Compound, Symmetry, Case, Theory, Remark, Result
ordered Ge0.5Si0.5O2, Cmmm, at 9 GPa, B1WC, -, calculated VBM–CBM gap 5.36 eV
ErMnCo4 intermetallic, F-43m, -, SevenNet-0 (machine-learned potential), without LO-TO splitting, highest Γ-point phonon frequency 304 cm-1